Q: What does ωB97X-D3(BJ) give for the gas-phase oxidative addition Rh(C2H4)(acac) + H2O → RhH(C2H4)(acac)(OH) (acac: acetylacetonate) (remark: a species has a lower, rearranged form)?
A: The S(products) − S(reactants) at 298 K and 1 bar is -151.5 J/(mol K) and the ΣZPE(products) − ΣZPE(reactants) is 6.2 kJ/mol.

Q: What does ωB97X-D3(BJ) give for the homogeneous gas-phase ligand metathesis GaF₃ + SiH₃N(CH₃)₂ → Ga(N(CH₃)₂)F₂ + SiH₃F?
A: The S(products) − S(reactants) at 298 K and 1 bar is -6.7 J/(mol K) and the ΣZPE(products) − ΣZPE(reactants) is 0.6 kJ/mol.

Q: What does ωB97X-D3(BJ) give for the ligand redistribution SiBr₄(g) + AlCl₃(g) → SiBr₃Cl(g) + AlBrCl₂(g)?
A: The S(products) − S(reactants) at 298 K and 1 bar is 21.8 J/(mol K) and the ΣZPE(products) − ΣZPE(reactants) is 0.3 kJ/mol.

Task: estimate the ωB97X-D3(BJ) result for SiH₂Cl₂ oxidative addition at the iridium center of Ir(acac)(CO)₂ yielding IrH(SiHCl₂)(acac)(CO)₂ in the gas phase (acac: acetylacetonate).
Answer: S(products) − S(reactants) at 298 K and 1 bar -158.9 J/(mol K) and ΣZPE(products) − ΣZPE(reactants) 2.2 kJ/mol

Task: estimate the ωB97X-D3(BJ) result for the gas-phase proton-transfer reaction BCl₃ + N₂H₄ → BCl₂NHNH₂ + HCl.
Answer: S(products) − S(reactants) at 298 K and 1 bar -8.8 J/(mol K) and ΣZPE(products) − ΣZPE(reactants) -7.4 kJ/mol

Q: What does ωB97X-D3(BJ) give for the gas-phase oxidative addition Ru(CH2CHCHCH2)(CO)2 + HCl → RuH(CH2CHCHCH2)Cl(CO)2 (remark: a species has a lower, rearranged form; the path may end in a higher isomer of the product)?
A: The S(products) − S(reactants) at 298 K and 1 bar is -151.1 J/(mol K) and the ΣZPE(products) − ΣZPE(reactants) is 9.8 kJ/mol.

Q: What does ωB97X-D3(BJ) give for the gas-phase proton-transfer reaction GeH₄ + N₂H₄ → GeH₃NHNH₂ + H₂?
A: The S(products) − S(reactants) at 298 K and 1 bar is -13.5 J/(mol K) and the ΣZPE(products) − ΣZPE(reactants) is -17.5 kJ/mol.

Q: What does ωB97X-D3(BJ) give for the gas-phase oxidative addition Rh(C2H4)Cp + CH3CH2I → Rh(C2H4)(C2H5)CpI?
A: The S(products) − S(reactants) at 298 K and 1 bar is -184.1 J/(mol K) and the ΣZPE(products) − ΣZPE(reactants) is 9.2 kJ/mol.

Q: What does ωB97X-D3(BJ) give for the gas-phase insertion SiH2I2 + SiH2 → SiH2ISiH2I?
A: The S(products) − S(reactants) at 298 K and 1 bar is -156.1 J/(mol K) and the ΣZPE(products) − ΣZPE(reactants) is 15.0 kJ/mol.

Task: estimate the ωB97X-D3(BJ) result for the gas-phase reaction Mo(MeCp)(CO)2(NO) + Si(OH)(NH2)3 → Mo(OSi(NH2)3)(CO)2(NO) + MeCpH (second reactant: a molecular model of a silanol on nitride; surface modeled: silicon nitride; MeCpH: 1-methylcyclopentadiene) (remark: the new group bends back onto the metal, which a surface may not allow).
Answer: S(products) − S(reactants) at 298 K and 1 bar -3.7 J/(mol K) and ΣZPE(products) − ΣZPE(reactants) 0.4 kJ/mol

Task: estimate the ωB97X-D3(BJ) result for the gas-phase protolysis Mo(N(CH3)2)4 + HCl → Mo(N(CH3)2)3Cl + HN(CH3)2.
Answer: S(products) − S(reactants) at 298 K and 1 bar 43.4 J/(mol K) and ΣZPE(products) − ΣZPE(reactants) 15.2 kJ/mol

Task: estimate the ωB97X-D3(BJ) result for the gas-phase addition Mo((CH3)3CN)2(N(CH3)2)2 + NH3 → Mo((CH3)3CNH)((CH3)3CN)(N(CH3)2)2(NH2).
Answer: S(products) − S(reactants) at 298 K and 1 bar -191.8 J/(mol K) and ΣZPE(products) − ΣZPE(reactants) 16.0 kJ/mol